Computed values

compound & space group & method & remark & energy of mixing from BaSrPBr and BaSrAsBr in the R3m structure [meV/atom] \\
\hline
Ba3Sr3AsP2Br3 & Cm & HSE & doubtful: it includes the strain energy of another functional's geometry & 0.550 \\